With rev-vdW-DF2//r2SCAN+rVV10, we obtain for the reaction O-H* + Hf(NO3)4 → O-Hf(NO3)3* + HNO3 at a full inhibitor layer of (dimethylamino)trimethylsilane (bound by SiMe3(NMe2) + H* → SiC3H9* + C2H7N; 2.5 per nm²), less one molecule per cell, on amorphous HfO2 with 6.7 OH per nm² (1.19 nm² cell) (remark: not checked against measurements; from a constrained structure, not a true saddle; one patch of a glass that a learned potential made; the true top may be higher) an E_TS relative to the separated reactants of -0.39 eV, an E_a from the adsorbed state of 1.26 eV and a ΔE_TS, inhibited minus uninhibited surface, each at its best site of 0.75 eV.
With r2SCAN+rVV10, we obtain for the reaction [C4H9S]* + TaCl5 → Cl* + [C4H9S]TaCl4 at a full inhibitor layer of butanethiol (bound by BuSH → C4H9S* + ½ H2; 6.1 per nm²), less one molecule per cell, on clean tungsten (110) surface (simulation cell cross-section 1.48 nm²) (remark: not checked against measurements; other bonds change too; the reference layer relaxed to a lower form; the top may be a constrained point on the way into the layer) an E_TS relative to the separated reactants of -0.18 eV.
With optB88-vdW//r2SCAN+rVV10, we obtain for the reaction [C6H5O]* + Hf(NMe2)4 → NMe2* + [C6H5O]Hf(NMe2)3* (Hf(NMe2)4 = tetrakis(dimethylamido)hafnium) at a full inhibitor layer of phenol (bound by phenol → C6H5O* + ½ H2; 2.5 per nm²), less one molecule per cell, on clean ruthenium (0001) surface (simulation cell cross-section 1.57 nm²) (remark: not checked against measurements; an unconfirmed saddle) an E_TS relative to the separated reactants of -0.17 eV and an E_a from the adsorbed state of 1.03 eV.